Calculated properties

r2SCAN+U predicts that MnCuY2O5 (Pmn21) has a net magnetic moment of 0.00 μB/atom.
r2SCAN+rVV10 predicts that Ta3SiBi2 (P4/nmm) has a net magnetic moment of 0.00 μB/atom.
r2SCAN+rVV10 predicts that ZrP2O5F4 (P21/m) has a net magnetic moment of 0.00 μB/atom.
r2SCAN+rVV10 predicts that BiAuK2 (Cmcm) has a net magnetic moment of 0.00 μB/atom.
r²SCAN gives Al5Ga3Fe2 (R-3m) a net magnetic moment of 0.37 μB/atom.
r²SCAN predicts that SnNi4As3 (Cmcm) has a net magnetic moment of 0.00 μB/atom.
r²SCAN predicts that Zn2Ag2SiO5 (C2) has a net magnetic moment of 0.00 μB/atom.
r2SCAN+U gives MoMn2MgO6 (R-3) a net magnetic moment of 0.00 μB/atom.
r²SCAN predicts that ZrAl2MgN4 (R-3m) has a net magnetic moment of 0.00 μB/atom.
r2SCAN+rVV10 gives BiAsS3 (P21/c) a net magnetic moment of 0.00 μB/atom.
r2SCAN+rVV10 predicts that Pt2Ir3P2 (R-3m) has a net magnetic moment of 0.00 μB/atom.
r2SCAN+rVV10 gives HfIn2GeTe6 (P-3m1) a net magnetic moment of 0.00 μB/atom.
r2SCAN+rVV10 gives V4SiAs4 (Pmmn) a net magnetic moment of 0.01 μB/atom.
r²SCAN gives CuNiW2 (P1) (remark: the magnetic order is undecided) a net magnetic moment of 0.04 μB/atom.
r²SCAN predicts that Ni8Ba7KO24 (P-6m2) has a net magnetic moment of 0.02 μB/atom.
r2SCAN+rVV10 gives Co2B2O3Se3 (P-1) (remark: the magnetic order is undecided) a net magnetic moment of 0.02 μB/atom.
r2SCANh gives beta-TaON (P21/c) a net magnetic moment of 0.00 μB/atom.
r²SCAN gives Ga3La5Ba (P1) (remark: the magnetic order is undecided) a net magnetic moment of 0.14 μB/atom.
r2SCAN+D4 predicts that GeSb4Se4 (P-3m1) has a net magnetic moment of 0.00 μB/atom.
r²SCAN predicts that VTiNd2O6 (P21/c) (remark: 4f moments left out) has a net magnetic moment of 0.00 μB/atom.
r²SCAN predicts that Al2Au2Zr (Pbcm) has a net magnetic moment of 0.00 μB/atom.
r2SCAN+rVV10 predicts that Co2MgP2 (I4/mmm) (remark: the magnetic order is undecided) has a net magnetic moment of 0.00 μB/atom.
PBEsol predicts that Co2PdPtGe2 (Amm2) has a net magnetic moment of 0.00 μB/atom.
r²SCAN predicts that Zr5B3 (R-3m) has a net magnetic moment of 0.00 μB/atom.